{"compound": "RaBa(O2)2", "space_group": "P21/m", "method": "r²SCAN+rVV10", "magnetic moment per atom [μB per atom]": 0.0}
{"compound": "PbTcO3", "space_group": "R-3c, rhombohedral", "method": "r2SCAN meta-GGA", "magnetic moment per atom [μB per atom]": 0.0}
{"compound": "YTi3TaN5", "space_group": "Pmmn, orthorhombic", "method": "DFT (PBEsol)", "magnetic moment per atom [μB per atom]": 0.0}
{"compound": "TaNb11Si11B", "space_group": "Amm2, orthorhombic", "method": "DFT (PBEsol)", "magnetic moment per atom [μB per atom]": 0.0}
{"compound": "Ag3Sn5P6", "space_group": "R3m, rhombohedral", "method": "r2SCAN meta-GGA", "magnetic moment per atom [μB per atom]": 0.0}
{"compound": "YFe11Ga", "space_group": "P4/nmm, tetragonal", "method": "r2SCAN meta-GGA", "magnetic moment per atom [μB per atom]": 2.3}
{"compound": "LaIn2", "space_group": "Imma, orthorhombic", "method": "r2SCAN meta-GGA", "magnetic moment per atom [μB per atom]": 0.1}
{"compound": "Ba3CaAl8O16", "space_group": "P-31m, trigonal", "method": "r2SCAN meta-GGA", "magnetic moment per atom [μB per atom]": 0.0}
{"compound": "Cs2AuF", "space_group": "Pnma, orthorhombic", "method": "r²SCAN+rVV10", "magnetic moment per atom [μB per atom]": 0.0}
{"compound": "Hf2ZrCN2", "space_group": "P4/nmm, tetragonal", "method": "r2SCAN meta-GGA", "magnetic moment per atom [μB per atom]": 0.0}
{"compound": "HgCd3Se8", "space_group": "R-3", "method": "r²SCAN+rVV10", "magnetic moment per atom [μB per atom]": 0.0}
{"compound": "Mn2AlTe4", "space_group": "Pnma", "method": "r2SCAN meta-GGA", "magnetic moment per atom [μB per atom]": 1.3}
{"compound": "YSc15SnSi15O56", "space_group": "P1, triclinic", "method": "r2SCAN meta-GGA", "magnetic moment per atom [μB per atom]": 0.0}
{"compound": "ScWN3", "space_group": "R3c", "method": "r2SCAN meta-GGA", "magnetic moment per atom [μB per atom]": 0.0}
{"compound": "Al2Ge2O7", "space_group": "P-1, triclinic", "method": "r2SCAN meta-GGA", "magnetic moment per atom [μB per atom]": 0.0}
{"compound": "Sc2Zr3S9", "space_group": "R-3m, rhombohedral", "method": "r²SCAN+rVV10", "magnetic moment per atom [μB per atom]": 0.0}